First-principles data

Compound  Space group  System  Functional  Result
Cu2SnTe3  Cmc21  -  r²SCAN  density of states within about 0.4 eV of the Fermi level 0.242 states/eV per atom
ordered Ta0.75Nb0.25  Cmcm  sheared by +1.12% between the [001] and [100] axes  PET-MAD-S 1.6 (machine-learned potential)  energy relative to the unstrained cell 0.255 meV/atom; shear stress 0.376 GPa